{"compound": "CoAl(001)/BaTiO3(001)/CoAl(001) capacitor (P4mm film, Co-terminated electrodes) under short-circuit boundary conditions", "system": "16 cation planes thick, ending in TiO2 below and BaO above, CsCl-type CoAl strained to fit the film, abrupt single-domain model, polarized toward the top interface", "method": "r2SCAN+rVV10", "remark": "not checked against measurements", "out-of-plane lattice strain in the center of the film relative to bulk under the same in-plane strain [%]": -0.7, "bulk ⟨Δz⟩ (mean out-of-plane polar cation–anion offset) [Å]": 0.14}
{"compound": "amorphous In-Ga-O with In:Ga = 3:1", "system": "In atom (neighbours O at 2.06, 2.06, 2.20, 2.22, 2.37 and 2.58 Å; nearest metal Ga at 3.05 Å; 4.5 Å from the defect) at an O vacancy (charge +1; the missing O was bonded to 3 In and 1 Ga; nearest metals Ga at 1.7 Å, In at 1.9 Å, In at 2.4 Å, In at 3.2 Å and Ga at 3.4 Å)", "method": "LAK on r2SCAN geometries", "remark": "not checked against measurements; a learned potential made the glass; it may ionize in a larger cell; the isotropic part lacks core polarization; this form is never the stable one in HSE06", "Fermi contact term for ¹¹⁵In [MHz]": 150, "¹¹⁵In A-tensor principal value (smallest by absolute value) [MHz]": 145, "middle eigenvalue of the In-115 hyperfine matrix (ordered by magnitude) [MHz]": 145, "principal ¹¹⁵In hyperfine coupling constant of greatest magnitude [MHz]": 159}
{"compound": "scandium trialuminide", "system": "A-type step on the (111) surface, L12 structure, unreconstructed, one layer high, from the vicinal (112) surface with terraces 6.7 Å wide, lowest-energy edge termination in PBEsol at midway chemical potentials, whose least coordinated atom is Sc with 7 neighbours, with 0.33 more Sc atoms per period than the crystal and its terraces would have, for the Sc atom with 7 neighbours within 3.46 Å", "method": "DFT (PBEsol)", "z − z_bulk (z along the outward normal of the vicinal surface) [Å]": -0.03, "average bond length change relative to bulk [%]": -0.5, "centroid of the occupied d-projected DOS with respect to EF [eV]": -1.26}
{"compound": "amorphous InGaZnO4 quenched at 270 K/ps", "system": "O atom (bonded to 1 In and 2 Ga; 2.93 Å from the defect) at interstitial H (charge -1; as H on metal; nearest metals In at 1.7 Å, Zn at 3.0 Å, Ga at 3.2 Å, Zn at 3.4 Å and Zn at 3.5 Å)", "method": "r2SCAN meta-GGA", "remark": "not checked against measurements; a learned potential made the glass; usually not the lowest form at this charge; without the cell's charged background, about 0.2 eV higher per unit of positive charge; with the core hole its sign may differ", "O 1s BE shift (initial state only) vs. mean O BE of the defect-free film [eV]": 0.00, "initial-state O 1s core-level shift (CLS) from the same atom's binding energy in the pristine structure [eV]": -0.35}
{"compound": "dissociation step *CoO(CH2CHCH2) → *CoO + *CH2CHCH2 on the (0001) facet of Co", "method": "harmonic transition-state theory on rev-vdW-DF2", "remark": "this method missed its lab check on barriers", "lg(k_fwd/s⁻¹) at 200 °C": 5.5, "lg(k_fwd/s⁻¹) at 300 °C": 6.8, "lg(k_fwd/s⁻¹) at 400 °C": 7.7, "log10 of the reverse rate coefficient in s⁻¹ per surface site at 300 °C, for unit coverages of the reacting species": 8.9}
{"compound": "the aqueous cleavage of the Si-O bond of Si(OH)2-O in the ring Si(OH)2O(Si(OH)2O)2 (a cluster model of strained SiO2) by HF with H3O⁺", "system": "3 further explicit waters, etchant at 1 mol/L, its parts already together, associative path", "method": "ωB97M-V/SMD//B3LYP-D4", "remark": "this method missed its lab check", "largest free energy barrier at 25 °C measured from the reactants or any preceding minimum [kJ/mol]": 49.1, "log10 of the pseudo-first-order Eyring rate constant per bond in s⁻¹ at 25 °C and 1 mol/L preassociated etchant": 4.2}
{"compound": "(0001)-oriented wurtzite Al0.67Sc0.33N between shorted (111)-oriented aluminum electrodes", "system": "8 cation planes thick, ordered alloy with zigzag chains of the rarer cation, fcc Al strained to fit the film, abrupt single-domain model, with 1/3 O added for each outermost cation at its top interface, polarized toward the top interface, at the interface that the polarization points away from", "method": "r2SCAN+rVV10", "remark": "not checked against measurements; an electrode reconstructed", "distance between the film's outermost cation plane and the first electrode plane [Å]": 2.58, "first-layer buckling of the electrode [Å]": 0.86, "net Bader charge on the half of the electrode adjacent to the interface [e/nm²]": 5.64, "average Bader charge of the film's outermost N atoms [e]": -2.28, "largest outward offset of the film's N from its terminal cation layer [Å]": 0.56}
{"compound": "tetragonal Hf0.5Zr0.5O2 (P42/nmc) whose cation sites are 6.25% La and 3.12% Ti and whose O sites are 1.56% vacant for charge compensation", "system": "no applied stress, one SQS realization with cell contents Zr15Hf14La2TiO63", "method": "r2SCAN+rVV10", "remark": "not checked against measurements", "minimum pseudocubic lattice parameter [Å]": 5.103, "second-longest pseudocubic lattice parameter [Å]": 5.121, "length of the longest pseudocubic cell edge [Å]": 5.194}
{"compound": "monoclinic HfO2", "space_group": "P21/c", "system": "Li on Hf's site, net spin 3 μB at charge +2 and 2 μB at charge +1", "method": "HISS + one-dimensional multiphonon theory with HSE06 coupling", "remark": "the same atoms are lower as another defect; the spin is unsure; the host also self-traps holes; from an extrapolated curve; such values missed their lab check badly, and real capture can be far faster", "hole trapping cross-section at room temperature, direct multiphonon mechanism, trap charge +1 before capture [cm²]": 1.9e-17}
{"compound": "bare TiN(100)", "system": "N atom (bonded to H, C and N; donating an H bond to N) of intact adsorbed 1,2,4-triazole, coverage 0.86 per nm²", "method": "PBEsol ΔSCF on r2SCAN+rVV10 geometries", "remark": "its lab check passed, but had no case like this", "Fermi-referenced N 1s XPS binding energy calibrated to a single measured peak [eV]": 401.77, "N 1s relative binding energy (substrate line set to zero) [eV]": 4.33}
{"compound": "zirconium trialuminide", "space_group": "I4/mmm", "system": "ZrAl3-type (D0_23), 0.2 at.% Zr-rich", "method": "r2SCAN + dilute-defect thermodynamics", "remark": "this method missed its lab check on diffusion in compounds", "effective diffusion activation energy, Al vacancy mechanism, c direction, 300 °C, including vacancy formation and migration [eV]": 2.34}
{"compound": "Σ57 (227)[1-10] symmetric tilt grain boundary in fcc Ir", "method": "PBEsol + Landauer transport", "remark": "the same calculation in r2SCAN missed its lab check; may include another fault beside the boundary", "Sharvin-corrected specific resistance [fΩ m²]": 0.429, "electron reflection coefficient R (mean) [%]": 47.0, "areal Landauer conductance [×10¹⁵ S/m²]": 1.095}
{"compound": "gas-phase reaction MoOCl4 + SiF(OH)(OSiH3)2 → Mo(OSiF(OSiH3)2)(OH)Cl4", "system": "second reactant: a molecular model of a silanol beside a fluoride; surface modeled: silica", "method": "PW6B95-D3(BJ)//ωB97X-D3(BJ)", "remark": "not checked against measurements", "ΔHr(T = 298 K) [kJ/mol]": 28.0}
{"compound": "Cu(111) (clean surface)", "system": "reaction HfCp(NMe2)3 → C11H22HfN3* + H* (by C-H scission; HfCp(NMe2)3 = (cyclopentadienyl)tris(dimethylamido)hafnium) at a full inhibitor layer of acetic acid (bound by AcOH → C2H3O2* + ½ H2; 6.7 per nm²), 1.48 nm² supercell, gas pressure 10 Pa", "method": "transition-state theory on rev-vdW-DF2//r2SCAN+rVV10", "remark": "not checked against measurements; a product has no bond to the surface, and might desorb; assumes that the H is carried off; the inhibitors move aside, over an unknown barrier; with estimated vibrations", "log10 of the site-normalized net reaction rate in s⁻¹ at 150 °C, with competing channels neglected": -25.1, "log10 of the site-normalized net reaction rate in s⁻¹ at 250 °C, with competing channels neglected": -20.8, "log10 of the site-normalized net reaction rate in s⁻¹ at 350 °C, with competing channels neglected": -17.9}
{"compound": "aqueous-phase silicon–oxygen bond scission by HF in silicon oxynitride modeled as the Si(OSiH3)2(NH2)-OSiH3 cluster", "system": "3 added explicit waters, c(etchant) = 1 mol/L, along the associative path", "method": "ωB97M-V/SMD//B3LYP-D4", "remark": "this method missed its lab check", "Gibbs free energy change for forming the third intermediate (adduct) from the isolated reactants at 25 °C [kJ/mol]": 4.9, "Gibbs free energy of the fourth intermediate (adduct) relative to the separated reactants at 25 °C [kJ/mol]": 5.5, "Gibbs free energy of the product complex relative to the separated reactants at 25 °C [kJ/mol]": -26.0}
{"compound": "gas-phase ion-pair formation e⁻ + InEt → In⁺ + C2H5⁻ + e⁻", "method": "PBE0-D3(BJ)//ωB97X-D3(BJ)", "remark": "not checked against measurements", "0 K thermochemical threshold energy [eV]": 8.06}
{"compound": "gaseous TiI", "method": "ωB97M-V//PBE0-D3(BJ)", "BS-doublet energy relative to the quartet state [kJ/mol]": 33.7}
{"compound": "Ga-substituted wurtzite Al0.75Sc0.25N (16.7% cation-site substitution)", "system": "(0001)-oriented film at +3% biaxial strain, single Al28Sc12Ga8N48 special quasirandom structure", "method": "r2SCAN+rVV10", "remark": "not checked against measurements", "longitudinal bulk acoustic wave velocity along the c axis, open circuit [km s⁻¹]": 8.37}
{"compound": "amorphous Ga-Zn-O with Ga:Zn = 1:1", "system": "O atom (bonded to 2 Ga and 1 Zn; 3.30 Å from the defect) at an O vacancy holding two H (charge 0; as two H on metals; the missing O was bonded to 2 Ga and 1 Zn; nearest metals Ga at 1.8 Å, Zn at 1.9 Å, Ga at 2.2 Å, Zn at 3.2 Å and Ga at 3.2 Å)", "method": "HSE06 on r2SCAN geometries", "remark": "such values missed their lab check; a learned potential made the glass", "electric quadrupole coupling constant C_Q of the O-17 nucleus [MHz]": 5.44}
{"compound": "SiH4 on clean Pd(111)", "system": "coverage 0.95 per nm², reacted: split into SiH (on Pd) and 3 × H (on Pd), 3 Si-H bonds opened", "method": "rev-vdW-DF2", "remark": "the same calculation in r2SCAN+rVV10 missed its lab check", "reactive chemisorption energy, gas-phase reference (negative = exothermic) [eV]": -3.24}
{"compound": "α-cristobalite SiO2(101) with 4.9 single silanols per nm²", "system": "In atom (in C6H20InN3; bonded to 3 N, and to 2 O of the surface) of reacted In(NMe2)3 (turned into C6H20InN3 (with H2 from the slab, on O)), coverage 0.61 per nm²", "method": "r2SCAN+rVV10", "remark": "other products may be lower", "smallest bond length d(In–N) [Å]": 2.15, "In-N bond length (max) [Å]": 2.46, "shortest In–O_surf bond distance [Å]": 2.03, "maximum bond length r_max(In–O_surf) [Å]": 2.10, "z − z(top heavy atom of the adsorbate-free surface) [Å]": 1.0}
{"compound": "diamond cubic Si", "space_group": "Fd-3m", "system": "Ti on Si's site, charge -1, spin 1/2, about D2d symmetry, nucleus: Ti with 4 Si at 2.50 Å, part of the defect and with the most spin", "method": "r2SCAN on HSE06 geometries", "remark": "not checked against measurements; sensitive to the k-mesh", "quadrupole coupling constant eQV_zz/h for titanium-47 [MHz]": 12.0}
{"compound": "amorphous Si3N4 with NH2 and NH surface densities of 4.3 and 4.3 nm⁻²", "system": "etch step (*N)3Si(NH2) + HF(g) → (*N)3SiF + NH3(g) (HF replacing NH2), reacting Si initially has N nearest neighbors at 1.73, 1.73, 1.79 and 1.79 Å and loses its bond to the one at 1.73 Å, 1.16 nm² cell", "method": "transition-state theory on rev-vdW-DF2//r2SCAN+rVV10", "remark": "r2SCAN+rVV10 missed its lab check on barriers; its edge-sharing tetrahedra may be unusually reactive; one patch of a glass that a learned potential made; one site of one small amorphous model; the surface is metastable, as it has a lower form", "log₁₀ of the barrier-crossing rate (s⁻¹ per free site) from the gas phase at 250 °C and 1 Torr": 1.0, "log₁₀ of the barrier-crossing rate (s⁻¹ per free site) from the gas phase at 600 °C and 1 Torr": 1.5, "log10 of the forward rate constant (s⁻¹) at 25 °C, starting from the adsorbed reactant": -5.8, "log10 of the forward rate constant (s⁻¹) at 250 °C, starting from the adsorbed reactant": 2.0, "log10 of the forward rate constant (s⁻¹) at 600 °C, starting from the adsorbed reactant": 6.1}
{"compound": "reaction SiH3SiHSiH3* → SiH3SiH* + SiH3* on Mo/Si-terminated tetragonal MoSi2(110)", "method": "rev-vdW-DF2", "silicon–silicon distance in the transition structure (bond being broken) [Å]": 3.32, "TS imaginary mode frequency with a frozen slab (absolute value) [cm⁻¹]": 162, "q_ads(TS), net Bader charge [e]": -0.45, "zero-point energy correction to the forward activation energy [eV]": -0.04}
{"compound": "HfO2/SiO2 on Si(110)", "system": "mean line of the regular O atoms inside the amorphous HfO2 in a stack", "method": "r2SCAN ΔSCF on HSE06 geometries", "remark": "one small model of the interface; includes this model's interface dipole", "O 1s binding energy minus its mean inside the amorphous SiO2 on the top side of the channel [eV]": -1.76}
{"compound": "reaction SiCl* → Cl* + Si* on Si-terminated ZrSi2(021) (axes c < a < b)", "method": "rev-vdW-DF2", "remark": "not checked against measurements", "reaction energy with each species adsorbed separately [eV]": -0.39}
{"compound": "acetone adsorbed on bare anatase TiO2(101)", "system": "molecular adsorption, coverage 0.86 nm⁻²", "method": "rev-vdW-DF2//r2SCAN+rVV10", "binding energy to the surface (negative if bound) [eV]": -1.00}
{"compound": "gaseous MoBr2(CO)2", "system": "name: dibromodicarbonylmolybdenum", "method": "ωB97M-V//ωB97X-D3(BJ)", "remark": "the singlet is spin-contaminated, so the true gap is probably about twice this", "S–T gap E_singlet − E_triplet (without ZPVE) [eV]": 0.22}
{"compound": "dissociation of [WO2(C3H2O4)(OH)(H2O)]⁻ into [WO2(C3H2O4)(OH)2]²⁻ and H⁺ in water", "system": "ligand, in any protonation state: malonate", "method": "PBE0-D3(BJ)/SMD//B3LYP-D4 with no outer waters and a literature proton hydration energy", "remark": "the same calculation in ωB97M-V/SMD missed its lab check; the method's mean absolute error on like measurements is 4.1 log units", "−log Ka at 25 °C": 6.7}
{"compound": "the aqueous cleavage of the Ti-N bond of Ti(OOH)(OH)2-NHTi(OH)3 (a cluster model of titanium nitride in peroxide) by HF with H3O⁺", "system": "3 further explicit waters, etchant at 1 mol/L, its parts already together, an alternative to the lowest path found, a path on which the metal first binds the new group", "method": "PBE0-D3(BJ)/SMD//B3LYP-D4", "remark": "this method missed its lab check; rough, as a constrained structure stands in for a saddle; the metal has fewer neighbors than in many solids, so may react far more easily than its film; the metal may hold too few waters; ωB97M-V's barriers on metals are below measured ones; forms with a further bridge, which can be much lower, were left out", "largest free energy barrier at 25 °C measured from the reactants or any preceding minimum [kJ/mol]": 41.1}
{"compound": "gaseous TiF3(NH3)", "system": "name: amminetrifluorotitanium", "method": "ωB97M-V without VV10//ωB97X-D3(BJ)", "remark": "not checked against measurements", "isotropic static electronic polarizability [Å^3]": 6.18}
{"compound": "aqueous-phase reaction between H3PO4 and InCl2(NH2)(H2O) giving P(O)(OH)2(OInCl2(H2O)) and NH3", "system": "un-ionized molecules at 1 M in pure water, without explicit solvation", "method": "LC-ωPBE-D3(BJ)/SMD//B3LYP-D4", "remark": "checked against only a few measurements", "Gibbs free energy of reaction at 25 °C [kJ/mol]": 5.4}